BiClF8 [No. 63] was studied in HSE06, where its calculated E_g (direct) equals 4.23 eV.
Within HSE06, AuTeBr7 [No. 2] is found to have a calculated E_g (direct) of 1.98 eV.